Simulation summary

Formula & Space group & Theory & Result \\
\hline
Ti₂V₂Ga₃ & Cmmm & r²SCAN & average Ti Bader charge 0.90 e; average V Bader charge 0.34 e; average Ga Bader charge -0.83 e \\
In₅Sb & Amm2 & r²SCAN & average In Bader charge 0.11 e; average Sb Bader charge -0.55 e \\
Pd₅Ag₅Au₂ & C2/m & r²SCAN & average Pd Bader charge -0.08 e; average Ag Bader charge 0.18 e; average Au Bader charge -0.23 e \\
PdPt₂Au₉ & P4/mmm & r²SCAN & average Pd Bader charge 0.08 e; average Pt Bader charge -0.11 e; average Au Bader charge 0.02 e \\
ZrNi₄Si₂ & P4₂/mnm & r²SCAN & average Zr Bader charge 1.68 e; average Ni Bader charge -0.39 e; average Si Bader charge -0.07 e \\
Zr₂TiRu₅B₂ & P4/mbm & r²SCAN & average Zr Bader charge 1.69 e; average Ti Bader charge 1.41 e; average Ru Bader charge -0.82 e; average B Bader charge -0.35 e \\
Ba₂BiCuS₅ & Cmc2₁ & r²SCAN+rVV10 & average Ba Bader charge 1.48 e; average Bi Bader charge 1.36 e; average Cu Bader charge 0.68 e; average S Bader charge -1.00 e \\
PtCuAu₆ & P4/mmm & r²SCAN & average Pt Bader charge -0.13 e; average Cu Bader charge 0.44 e; average Au Bader charge -0.05 e \\
LaNi₃GaB & P6/mmm & r²SCAN & average La Bader charge 1.36 e; average Ni Bader charge -0.32 e; average Ga Bader charge -0.05 e; average B Bader charge -0.36 e \\
Ra₂ScPaO₆ & Fm3̄m & r²SCAN & average Ra Bader charge 1.61 e; average Sc Bader charge 2.11 e; average Pa Bader charge 2.86 e; average O Bader charge -1.37 e \\
La₂PdAu₃Sn₂ & P3m1 & r²SCAN & average La Bader charge 1.66 e; average Pd Bader charge -0.71 e; average Au Bader charge -0.96 e; average Sn Bader charge 0.13 e \\
CrPaZrO₆ & P3̄1c & r²SCAN+U & average Cr Bader charge 1.94 e; average Pa Bader charge 2.92 e; average Zr Bader charge 2.62 e; average O Bader charge -1.25 e \\
MgZr₆Zn & P4/mmm & r²SCAN & average Mg Bader charge 1.42 e; average Zr Bader charge -0.01 e; average Zn Bader charge -1.35 e \\
TlPuV₂O₈ & C2/m & r²SCAN+U & average Tl Bader charge 0.89 e; average Pu Bader charge 2.75 e; average V Bader charge 2.28 e; average O Bader charge -1.02 e \\
D023 ZrAl₃ & I4/mmm & r²SCAN & average Zr Bader charge 0.83 e; average Al Bader charge -0.28 e \\
Mg₅PdAl & P4/mmm & r²SCAN & average Mg Bader charge 1.42 e; average Pd Bader charge -3.95 e; average Al Bader charge -3.14 e \\